Calculated properties

gaseous InF(OH)2⁻, doublet, anion of: fluorodihydroxoindium / ωB97X-D3(BJ) / Hirshfeld partial charge on indium: 0.30 e / Hirshfeld partial charge on fluorine: -0.47 e / Hirshfeld group charge of each hydroxido ligand: -0.41 e / Hirshfeld spin population on the In atom: 0.75 / Hirshfeld spin population on the F atom: 0.06 / integrated spin density per hydroxyl ligand (Hirshfeld partitioning): 0.10
gaseous InH2(NH2), name: amidodihydridoindium / ωB97X-D3(BJ) / Hirshfeld partial charge on indium: 0.51 e / net Hirshfeld charge on each monatomic H ligand of the central In: -0.14 e / amido ligand charge (Hirshfeld): -0.23 e
gaseous InCl(NMe2), name: chloro(dimethylamido)indium / ωB97X-D3(BJ) / Hirshfeld partial charge on indium: 0.26 e / Hirshfeld partial charge on chlorine: -0.38 e / partial charge of the N(CH₃)₂ ligand by Hirshfeld partitioning: 0.13 e / Hirshfeld spin population on the In atom: 0.01 / Hirshfeld spin population on the Cl atom: 0.00 / Hirshfeld spin on the dimethylamide ligand: 0.99
gaseous InEtCl⁺, singlet, cation of: chloro(ethyl)indium / ωB97X-D3(BJ) / Hirshfeld partial charge on indium: 0.93 e / Hirshfeld fragment charge of C2H5: 0.16 e / Hirshfeld partial charge on chlorine: -0.09 e